First-principles data

We ran r2SCAN+rVV10 on PdXe<sub>35</sub> (11-20) (P-6m2) (remark: perhaps lowered by a distortion) and found that its E<sub>surf</sub> is 0.0 J/m2.

We ran r2SCAN meta-GGA on NbTaK<sub>2</sub>O<sub>6</sub> (2 1 0) (P4mm) and found that its E<sub>surf</sub> is 1.1 J/m2.

When PtSc<sub>2</sub>Ge<sub>6</sub> (0 4 1) (Cmmm) is calculated with r2SCAN meta-GGA, the E<sub>surf</sub> is 1.0 J/m2.

When Pd<sub>2</sub>CsP<sub>4</sub> (1 1 0) (I4/mmm) is calculated with r2SCAN meta-GGA, the E<sub>surf</sub> is 0.4 J/m2.

When the (100) surface of V2O5 (C2/m) is calculated with r2SCAN+U+rVV10, the E<sub>surf</sub> is 0.3 J/m2.

When the (10-10) surface of SrTa4O11 (P6322) is calculated with r2SCAN meta-GGA, the E<sub>surf</sub> is 1.2 J/m2.

When orthorhombic YLaO<sub>3</sub> (1 0 0) (Pnma) is calculated with r2SCAN meta-GGA, the E<sub>surf</sub> is 1.2 J/m2.

When the (112) surface of Sc2TaPd9 (P4/mmm) is calculated with r2SCAN meta-GGA, the E<sub>surf</sub> is 1.9 J/m2.

When Mg<sub>3</sub>B<sub>2</sub>O<sub>2</sub> (10-14) (R-3m) is calculated with r2SCAN meta-GGA, the E<sub>surf</sub> is 1.5 J/m2.

We ran r2SCAN meta-GGA on NiMn<sub>3</sub>Ge<sub>3</sub> (1 0 2) (Pnma) and found that its E<sub>surf</sub> is 1.4 J/m2.

When AuAgPt<sub>4</sub> (0001) (P3m1) is calculated with r2SCAN meta-GGA, the E<sub>surf</sub> is 1.1 J/m2.

We ran r2SCAN meta-GGA on PbB<sub>2</sub>O<sub>4</sub> (1 0 2) (Pbcn) and found that its E<sub>surf</sub> is 0.2 J/m2.

We ran r2SCAN+rVV10 on Sc<sub>4</sub>Si<sub>3</sub>Te (0 1 0) (Cmcm) and found that its E<sub>surf</sub> is 0.2 J/m2.

When the (109) surface of NiAg6Al2 (I4/mmm) (no spin) is calculated with r2SCAN meta-GGA, the E<sub>surf</sub> is 1.1 J/m2.

We ran r2SCAN meta-GGA on the (001) surface of Ag4AuRu3(SO4)8 (P-1) and found that its E<sub>surf</sub> is 0.4 J/m2.

We ran r2SCAN meta-GGA on Pd<sub>2</sub>Th<sub>3</sub>Ge<sub>4</sub> (0 0 1) (C2/m) and found that its E<sub>surf</sub> is 1.2 J/m2.

When BeMg<sub>15</sub>O<sub>16</sub> (11-20) (R3m) is calculated with r2SCAN meta-GGA, the E<sub>surf</sub> is 1.7 J/m2.

We ran r2SCAN meta-GGA on AlHg<sub>2</sub>Pd<sub>2</sub> (1 3 1) (Cmmm) and found that its E<sub>surf</sub> is 0.9 J/m2.

When the (001) surface of Ba2Y2Sc6Zn2In2O3 (I4/mmm) is calculated with r2SCAN meta-GGA, the E<sub>surf</sub> is 0.2 J/m2.

When Al<sub>5</sub>Si<sub>18</sub>C<sub>20</sub>PN<sub>4</sub> (1 2 1) (Pm) is calculated with r2SCAN meta-GGA (remark: may be polar), the E<sub>surf</sub> is 3.2 J/m2.

We ran r2SCAN meta-GGA on the (110) surface of MgCdZnF6 (P42nm) and found that its E<sub>surf</sub> is 0.6 J/m2.

We ran r2SCAN+U on the (22-1) surface of MnMoO4 (C2/m) and found that its E<sub>surf</sub> is 0.5 J/m2.

We ran r2SCAN+rVV10 on Bi<sub>3</sub>OTe<sub>3</sub> (10-10) (P6<sub>3</sub>/m) and found that its E<sub>surf</sub> is 0.4 J/m2.

We ran r2SCAN meta-GGA on CuY<sub>2</sub>LiSe<sub>4</sub> (0 0 1) (Pmc2<sub>1</sub>) and found that its E<sub>surf</sub> is 0.5 J/m2.

We ran r2SCAN meta-GGA on SnGaScCaBaO<sub>3</sub> (1 0 2) (P4/nmm) (remark: perhaps lowered by a distortion) and found that its E<sub>surf</sub> is 0.7 J/m2.

We ran r2SCAN meta-GGA on W<sub>4</sub>TiC<sub>5</sub> (10-11) (R-3m) and found that its E<sub>surf</sub> is 3.7 J/m2.

We ran r2SCAN meta-GGA on MgLaGe (1 1 0) (P4/nmm) and found that its E<sub>surf</sub> is 0.9 J/m2.

We ran r2SCAN meta-GGA on the (11-20) surface of Cu3S4 (P63/m) and found that its E<sub>surf</sub> is 0.1 J/m2.

When ordered inverse spinel SnMg<sub>2</sub>O<sub>4</sub> (2 1 0) (P4<sub>1</sub>22) is calculated with r2SCAN+rVV10, the E<sub>surf</sub> is 1.7 J/m2.

We ran r2SCAN meta-GGA on the (105) surface of Mn4RuSiB2 (I4/mcm) and found that its E<sub>surf</sub> is 2.2 J/m2.

When Pt<sub>2</sub>Ti<sub>3</sub>C<sub>2</sub> (0001) (R-3m) is calculated with r2SCAN meta-GGA, the E<sub>surf</sub> is 1.0 J/m2.

We ran r2SCAN+rVV10 on Sn<sub>2</sub>PbTe<sub>4</sub> (0001) (R3m) and found that its E<sub>surf</sub> is 0.2 J/m2.